Computed values

1. MnNiIrAl (F-43m): r2SCAN Fermi-level density of states g(EF) in the presence of SOC 0.25 per eV per atom, binding energy per atom relative to free atoms (SOC included) 5.09 eV per atom
2. Y4PdTe2Se (P2/m): r2SCAN+rVV10 Fermi-level density of states g(EF) in the presence of SOC 0.54 per eV per atom
3. Y4AuGe8 (Pmm2): r2SCAN Fermi-level density of states g(EF) in the presence of SOC 0.27 per eV per atom
4. Bi2Sb3 (Cm): r2SCAN+rVV10 Fermi-level density of states g(EF) in the presence of SOC 0.04 per eV per atom
5. La4ZrSn3 (I4/mcm): r2SCAN Fermi-level density of states g(EF) in the presence of SOC 0.67 per eV per atom
6. Ti5Nb2Pt (I4/mmm): r2SCAN Fermi-level density of states g(EF) in the presence of SOC 1.26 per eV per atom, binding energy per atom relative to free atoms (SOC included) 5.40 eV per atom
7. Ba3Au3P2 (Cmcm): r2SCAN+rVV10 Fermi-level density of states g(EF) in the presence of SOC 0.28 per eV per atom
8. K3CePa2O9 (P-3m1): r2SCAN Fermi-level density of states g(EF) in the presence of SOC 0.28 per eV per atom
9. SrAuP (P63/mmc): r2SCAN Fermi-level density of states g(EF) in the presence of SOC 0.05 per eV per atom
10. Sc2Ga2Te (R-3m): r2SCAN Fermi-level density of states g(EF) in the presence of SOC 0.16 per eV per atom
11. CaScSn (P4/nmm): r2SCAN Fermi-level density of states g(EF) in the presence of SOC 0.16 per eV per atom
12. Ba6RhPtAu2 (R3): r2SCAN Fermi-level density of states g(EF) in the presence of SOC 0.68 per eV per atom
13. Mn2Pt9Zn (P4/mmm): r2SCAN Fermi-level density of states g(EF) in the presence of SOC 0.77 per eV per atom, binding energy per atom relative to free atoms (SOC included) 4.97 eV per atom
14. Hf2SnC (R-3m): r2SCAN Fermi-level density of states g(EF) in the presence of SOC 0.45 per eV per atom
15. Sc3Te2Se2 (C2/m): r2SCAN+rVV10 Fermi-level density of states g(EF) in the presence of SOC 0.41 per eV per atom
16. HfN (P63/mmc): r2SCAN Fermi-level density of states g(EF) in the presence of SOC 0.22 per eV per atom, binding energy per atom relative to free atoms (SOC included) 7.27 eV per atom; vs lab value: HfN (cubic, Fm-3m): cohesive energy 7.57 eV per atom (atomization energy from thermochemical data at 298 K)